Zn4OS3 (P-43m) / DFT (r2SCAN) / volume per atom: 17.4 Å3/atom
BaPd3Tl2 (P6mm) / DFT (r2SCAN) / bulk modulus: 79 GPa
AgSb2Te4 (R-3m) / r2SCAN+D4 / net magnetic moment μ: 0.00 μ_B/atom
TbRe2SiC (Cmcm) / DFT (r2SCAN) / volume per atom: 15.5 Å3/atom